Computed values

* wurtzite InSb (P63mc), +0.75% shear strain between [0001] and [11-20]: PBE+D3(BJ) lowest zone-center optical phonon frequency (negative if imaginary) 20.73 cm^-1
* MgGePSb (R3m, No. 160): PET-OMAD-S (machine-learned potential) lowest zone-center optical phonon frequency (negative if imaginary) 50.23 cm^-1
* BiGaPAs (Pmm2, No. 25): PBEsol lowest zone-center optical phonon frequency (negative if imaginary) 41.12 cm^-1
* tin platinum selenide SnPtSe<sub>4</sub>, atomically thin sheet, in-plane strain: +2%, biaxial: r2SCAN lowest zone-center optical phonon frequency (negative if imaginary) 82.57 cm^-1